Computed values

Mg3PdAu (Cmcm) by r2SCAN+rVV10 → density of states within about 0.2 eV of the Fermi level 0.281 states/eV per atom
orthorhombic Zr2Al3(100) surface (Fdd2, #43), 7.2 Å film by r2SCAN → mean distance to the nearest neighbour 2.719 Å, distance between the film's outermost nuclei 6.081 Å, shortest distance between two atoms 2.615 Å
Y3Al4Ge2 (P31m), neutral N interstitial, 27-atom cell by BEEF-vdW → density of states within about 0.4 eV of the Fermi level 0.381 states/eV per atom
triclinic BiTaO4, Ni(Bi) (site 2 of 2), 12.5% Ni by PBEsol+DMFT → largest lasting moment of a d shell in the paramagnet 1.076 μB, largest instantaneous moment of a d shell 1.367 μB
trigonal HfNbInC(11-20) surface (P-3m1, #164), 6.4 Å film by HSE06 → density of states within about 0.2 eV of the Fermi level 0.428 states/eV per atom
TlPbBr3 (Cmcm) by HSE06 → computed smallest direct gap 3.414 eV
InGa3Al2As6 (C2), (100) surface, 18.2 Å film by r2SCAN → electron affinity 4.07 eV
rhombohedral Bi2Sb2Te3(11-20) surface (R-3m, #166), 8.7 Å film by PBEsol → ionization energy 4.33 eV
monoclinic ordered Sn0.125Ge0.4375Si0.4375 (Pm, #6), As(Sn) (next to 3 Ge and 1 Si), 1 in 4 by HSE06 (remark: doubtful: it includes the strain energy of another functional's geometry) → substitution energy 0.23 eV
tetragonal Au2Cu3(110) surface (I4/mmm, #139), 8.6 Å film by r2SCAN → mean distance to the nearest neighbour 2.570 Å, distance between the film's outermost nuclei 6.644 Å, shortest distance between two atoms 2.466 Å
trigonal ordered Ba0.25Ca0.75Pd2 (P3m1, #156), Ca(Pd)^0 (site 1 of 4), 36-atom cell by r2SCAN → density of states within about 0.4 eV of the Fermi level 0.358 states/eV per atom
orthorhombic SrAu2AgGe (Imm2, #44) by PET-OMAD-S (machine-learned potential) → volume 21.5 Å³ per atom